First-principles data

r²SCAN gives AlF6LiSr (P-31c, No. 163) a dE_g/dP of 89.3 meV/GPa, a calculated band-gap deformation potential dE_g/d ln V of -5.90 eV, a calculated hydrostatic deformation potential of the lowest direct gap (dE/d ln V) of -5.91 eV and a bulk modulus −V(∂P/∂V) of 66.1 GPa.
r²SCAN gives cuprorivaite (CaCuO10Si4) a dE_g/dP of 8.4 meV/GPa, a calculated band-gap deformation potential dE_g/d ln V of -0.88 eV, a calculated hydrostatic deformation potential of the lowest direct gap (dE/d ln V) of -2.87 eV, a normalized volume derivative of the magnetic moment, (V/M)(dM/dV) of 0.03 and a bulk modulus −V(∂P/∂V) of 105 GPa.
r²SCAN predicts that C2Cs2Pd (P-3m1, No. 164) has a dE_g/dP of 2.0 meV/GPa, a calculated band-gap deformation potential dE_g/d ln V of -0.05 eV and a bulk modulus −V(∂P/∂V) of 24.6 GPa.
r²SCAN+rVV10 predicts that Al2BaP4Sr2 (C2/m, No. 12) has a dE_g/dP of -115 meV/GPa, a calculated band-gap deformation potential dE_g/d ln V of 3.84 eV, a calculated hydrostatic deformation potential of the lowest direct gap (dE/d ln V) of 3.37 eV and a bulk modulus −V(∂P/∂V) of 33.5 GPa.